{"compound": "Bi3GaO", "space_group": "Pm-3m", "method": "MACE-MPA-0 (machine-learned potential)", "remark": "doubtful: the cell is unstable against strain in DFT", "bulk modulus [GPa]": 73}